DFT results

DFT-PBE predicts that PbZrO₂Se [P4/mmm] has an elastic-constant Debye temperature TD of 330.8 K.
PET-MAD-S 1.6 (machine-learned potential) gives Al2NP [Pmc21] an elastic-constant Debye temperature TD of 694.1 K.
DFT-r2SCAN predicts that Hf₂N₂S [P6₃/mmc] has an elastic-constant Debye temperature TD of 390.6 K.
As measured, GaN (P63mc) has a Debye temperature of 600 K (wurtzite). r2SCAN+D3(BJ) gives GaN an elastic-constant Debye temperature TD of 638.7 K.
DFT-PBEsol predicts that AlB2-type YB₂ has an elastic-constant Debye temperature TD of 801.6 K.
DFT-r2SCAN predicts that TiPtAl₂ [Fm-3m] (lattice parameters set to TiNiAl₂ values) has an elastic-constant Debye temperature TD of 447.2 K.
DFT (LDA) gives AlBAs₂ [R3m] an elastic-constant Debye temperature TD of 474.4 K.
DFT-PBE gives TaNbC₂ [P-6m2] an elastic-constant Debye temperature TD of 487.7 K.
DFT-r2SCAN predicts that WN [P6₃/mmc] has an elastic-constant Debye temperature TD of 421.3 K.
DFT-PBE gives Pb₄SSeTe₂ [P2/m] an elastic-constant Debye temperature TD of 189.0 K.
MACE-MPA-0 (machine-learned potential) gives MnCd2S3 [I-4m2] an elastic-constant Debye temperature TD of 207.1 K.
DFT-PBEsol gives In3AlAs4 [Pmm2] an elastic-constant Debye temperature TD of 263.5 K.
DFT-PBE gives gamma TiAl an elastic-constant Debye temperature TD of 557.7 K.
DFT-PBEsol predicts that CaGe₂ [P6₃mc] has an elastic-constant Debye temperature TD of 322.2 K.
When Pd (Fm-3m) is measured, the Debye temperature is 275 K. DFT-PBE gives Pd [Fm-3m] an elastic-constant Debye temperature TD of 264.7 K.
DFT-r2SCAN gives InAl₂As₂Sb [P3m1] an elastic-constant Debye temperature TD of 299.8 K.
PET-OMAD-S (machine-learned potential) gives WMo₂N₃ [Cm] an elastic-constant Debye temperature TD of 645.1 K.
PBEsol+U predicts that Mg3Zn2CdSe6 [P31m] has an elastic-constant Debye temperature TD of 229.9 K.
r2SCAN+rVV10 gives PbSiO3 [Cmcm] an elastic-constant Debye temperature TD of 452.9 K.
DFT-PBEsol predicts that CuAu-I InAlAs₂ has an elastic-constant Debye temperature TD of 293.6 K.
DFT-PBEsol predicts that spinel Sn3N4 [Fd-3m] has an elastic-constant Debye temperature TD of 510.6 K.
DFT-PBE gives NbTaN₂ [P-3m1] an elastic-constant Debye temperature TD of 611.4 K.
GFN1-xTB (tight binding) gives Si7C3 [R3m] (remark: doubtful: it relaxed to a cell whose proportions differ from the given one's by over 8%) an elastic-constant Debye temperature TD of 704.2 K.
DFT (LDA) gives Ba₄ICl₇ [Pm] an elastic-constant Debye temperature TD of 201.2 K.